Computed values

With r2SCAN meta-GGA, we obtain for CsBa2O6At (space group R-3) a harmonic mean of the directional hole effective masses of 1.930 mₑ.
With DFT (PBEsol), we obtain for MgCuInS3 (space group Cm) (remark: doubtful) a harmonic mean of the directional hole effective masses of 0.363 mₑ.
With OFR2, we obtain for KGaO2 (space group I-42d) a harmonic mean of the directional hole effective masses of 1.789 mₑ.
With HISS, we obtain for Sr6Cu2AuBi3 (space group No. 71) (remark: doubtful) a harmonic mean of the directional hole effective masses of 0.112 mₑ.
With DFT (PBEsol), we obtain for Cs5CuSb2 (space group R-3m) a harmonic mean of the directional hole effective masses of 0.760 mₑ, a shear modulus (VRH average) of 5.05 GPa, a Hill-averaged Young's modulus of 13.58 GPa, an elastic stiffness c11 of 26.46 GPa and an elastic stiffness c12 of 11.55 GPa.
Calculations on BaYAgS3 (space group No. 63) with r2SCAN meta-GGA yield a harmonic mean of the directional hole effective masses of 0.616 mₑ, a shear modulus (VRH average) of 28.78 GPa, a Hill-averaged Young's modulus of 73.53 GPa, a νH of 0.277 and a longitudinal wave speed cL in a polycrystal of 4.376 km s⁻¹.
Calculations on CdBeSSe (space group No. 156) with DFT (PBEsol) yield a harmonic mean of the directional hole effective masses of 0.367 mₑ, a shear modulus (VRH average) of 23.44 GPa, a Hill-averaged Young's modulus of 62.79 GPa, an elastic stiffness c11 of 90.51 GPa and an elastic stiffness c12 of 44.18 GPa.
With r2SCAN meta-GGA, we obtain for ordered Ba0.75Ca0.25HN (space group No. 107) (remark: doubtful) a harmonic mean of the directional hole effective masses of 0.911 mₑ.
With r2SCAN meta-GGA, we obtain for YAl2GaN4 (space group Pm) a harmonic mean of the directional hole effective masses of 2.307 mₑ.
With DFT-LDA, we obtain for CaCu2SiTe4 (space group No. 121) a harmonic mean of the directional hole effective masses of 0.440 mₑ, an elastic stiffness c11 of 68.89 GPa, an elastic stiffness c12 of 57.39 GPa, an elastic stiffness c13 of 44.89 GPa and an elastic stiffness c33 of 51.04 GPa.
Calculations on Pb3ZnS2Te2 (space group No. 160) with DFT-LDA (remark: doubtful) yield a harmonic mean of the directional hole effective masses of 0.650 mₑ.
Calculations on ordered Li0.5K1.5S (space group No. 115) with GAM yield a harmonic mean of the directional hole effective masses of 3.588 mₑ.
Calculations on Cs2Rb3AgO2Te (space group Pmm2) with r2SCAN+D4 (remark: doubtful) yield a harmonic mean of the directional hole effective masses of 1.894 mₑ.
With HISS, we obtain for RbSnInCl6 (space group No. 149) (remark: doubtful) a harmonic mean of the directional hole effective masses of 7.118 mₑ.
With DFT (PBEsol), we obtain for BaGaNbO5 (space group No. 15) a harmonic mean of the directional hole effective masses of 2.828 mₑ, a shear modulus (VRH average) of 29.68 GPa, a Hill-averaged Young's modulus of 82.08 GPa, a maximum zone-centre vibrational frequency of the computational cell of 857.0 cm-1, a νH of 0.383 and a longitudinal wave speed cL in a polycrystal of 5.333 km s⁻¹.
With r2SCAN-L, we obtain for NaLiO2 (space group P63/mmc) a harmonic mean of the directional hole effective masses of 1.612 mₑ.
Calculations on SrSnS2 (space group No. 166) with DFT (PBEsol) yield a harmonic mean of the directional hole effective masses of 0.331 mₑ, a shear modulus (VRH average) of 30.96 GPa, a Hill-averaged Young's modulus of 78.68 GPa, an elastic stiffness c11 of 93.71 GPa and an elastic stiffness c12 of 30.17 GPa.
With DFT (PBEsol), we obtain for Cd2PtO4 (space group Pbam) a harmonic mean of the directional hole effective masses of 1.220 mₑ, a shear modulus (VRH average) of 50.85 GPa, a Hill-averaged Young's modulus of 137.9 GPa, a νH of 0.356 and a longitudinal wave speed cL in a polycrystal of 4.906 km s⁻¹.
Calculations on ZnAgCl3 (space group No. 162) with r2SCAN meta-GGA (remark: doubtful) yield a harmonic mean of the directional hole effective masses of 2.479 mₑ.
With DFT (PBEsol), we obtain for MgCd2STe2 (space group I-4m2) a harmonic mean of the directional hole effective masses of 0.271 mₑ, a shear modulus (VRH average) of 13.52 GPa, a Hill-averaged Young's modulus of 36.87 GPa, an elastic stiffness c11 of 69.58 GPa and an elastic stiffness c12 of 27.30 GPa.
Calculations on Cs4PdPtH4 (space group Cmmm) with r2SCAN+SOC yield a harmonic mean of the directional hole effective masses of 0.988 mₑ and a ΔH_mix relative to Cs2PdH2 (I4/mmm) and Cs2PtH2 (I4/mmm) of -0.452 meV/atom.
With r2SCAN meta-GGA, we obtain for Be4ZnS5 (space group No. 160) a harmonic mean of the directional hole effective masses of 0.617 mₑ.
With optPBE-vdW, we obtain for RbMgInBr6 (space group No. 149) (remark: doubtful) a harmonic mean of the directional hole effective masses of 4.245 mₑ.
With TM, we obtain for NaInF2Cl2 (space group No. 123) a harmonic mean of the directional hole effective masses of 0.854 mₑ and a median photon energy of the optical transitions of 9.275 eV.